NbAlF3 (space group Pm-3m, #221) by vdW-DF-cx (remark: doubtful: it includes the strain energy of another functional's geometry) => formation energy per atom -1.61 eV/atom